Crystal  Symmetry  Functional  Remark  Net magnetic moment [μB per atom]
BaIn2Te4  I-4  r2SCAN+rVV10  -  0.00
Sn₃Mg₂CaBa₃  P4/nmm  r2SCAN  -  0.00
RhNi₂Y₃Sb₃  Imm2  r2SCAN  -  0.00
NdYAl2O6  P21/m  r2SCAN  4f moments left out  0.00
Hf7B10N2  P-3m1  r2SCAN  the magnetic order is undecided  0.02
MgV2O6  Pbca  r2SCAN+U  -  0.00
disodium peroxide  P6̄2m  r2SCAN+rVV10  -  0.00
HgNa₂GeS₄  I4̄  r2SCAN  -  0.00
Mg₂Ba₆Sb₂Te₅  R3̄m  r2SCAN+rVV10  -  0.00
Al₄Zn₅S₁₁  P1  r2SCAN  -  0.00
V₄Sc₂AgKO₁₄  P2₁  HSE06  -  0.00
Re₃C₂  R3̄m  r2SCAN  -  0.00